{"compound": "InGaZnO₄", "space_group": "P2/m", "system": "F interstitial complexed with Li incorporated on the Zn sublattice, Ga and Zn ordered in rows, charge -1, spin 1/2, about C1 symmetry, nucleus: O with 1 Ga at 1.86 Å and 2 Zn at 1.98 to 2.03 Å, 2.31 Å from the atom with the most spin", "method": "HSE06", "isotropic ¹⁷O hyperfine coupling a [MHz]": -57.4, "axial ¹⁷O hyperfine coupling b (A∥ = a + 2b) [MHz]": -37.2, "quadrupole coupling eQVzz/h of ¹⁷O [MHz]": 3.60, "field-gradient asymmetry η": 0.45, "net spin on the atom (in its Voronoi cell) [electrons]": 0.217, "net s spin on the atom (in its PAW sphere) [electrons]": 0.008}
{"compound": "m-HfO₂", "system": "Lu incorporated on the Hf sublattice complexed with Lu incorporated on the Hf sublattice, charge -1, spin 1/2, about C1 symmetry, nucleus: O with 3 Hf at 2.05 to 2.15 Å, 2.68 Å from the atom with the most spin", "method": "r2SCAN on HSE06 geometries", "remark": "this charge is never the stable one; in a test radical the isotropic part was over 25% off the all-electron value", "isotropic ¹⁷O hyperfine coupling a [MHz]": -17.1, "axial ¹⁷O hyperfine coupling b (A∥ = a + 2b) [MHz]": -15.4}
{"compound": "monoclinic ZrO₂", "system": "Nb incorporated on the Zr sublattice complexed with La incorporated on the Zr sublattice, charge +1, spin 1/2, about C1 symmetry, nucleus: O with 1 O at 2.10 Å and 4 Zr at 2.21 to 2.51 Å, with the most spin", "method": "PBEsol on HSE06 geometries", "remark": "a lower, rearranged state exists", "isotropic ¹⁷O hyperfine coupling a [MHz]": -51.4, "axial ¹⁷O hyperfine coupling b (A∥ = a + 2b) [MHz]": -65.4, "quadrupole coupling eQVzz/h of ¹⁷O [MHz]": -5.95, "net spin on the atom (in its Voronoi cell) [electrons]": 0.419}
{"compound": "alpha-Al₂O₃", "space_group": "R3̄c", "system": "Rh incorporated on the Al sublattice, charge -1, spin 1/2, about C1 symmetry, nucleus: O with 3 Al at 1.82 to 1.99 Å and 1 Rh at 2.07 Å, 2.07 Å from the atom with the most spin", "method": "PBEsol on HSE06 geometries", "isotropic ¹⁷O hyperfine coupling a [MHz]": -15.4, "axial ¹⁷O hyperfine coupling b (A∥ = a + 2b) [MHz]": -2.82, "quadrupole coupling eQVzz/h of ¹⁷O [MHz]": 2.69, "net spin on the atom (in its Voronoi cell) [electrons]": 0.013}